{"compound": "amorphous InGaZnO4", "system": "13 non-hydroxyl O atoms (those within 4 Å of the defect) at interstitial H (charge +1; as a hydroxyl; nearest metals Ga at 2.5 Å, Zn at 2.5 Å, Zn at 2.5 Å, Zn at 2.6 Å and Ga at 3.0 Å)", "method": "r2SCAN", "remark": "not checked against measurements; a learned potential made the glass; without the cell's charged background, about 0.2 eV higher per unit of positive charge", "mean initial-state O 1s binding-energy shift (relative to the same atoms without the defect) [eV]": 0.16}
{"compound": "gas-phase ion-pair formation e⁻ + Hmmp → CH3OCH2C(CH3)2⁺ + OH⁻ + e⁻", "system": "parent molecule: 1-methoxy-2-methyl-2-propanol", "method": "PBE0-D3(BJ)//ωB97X-D3(BJ)", "remark": "not checked against measurements", "thermochemical threshold energy at 0 K [eV]": 8.96}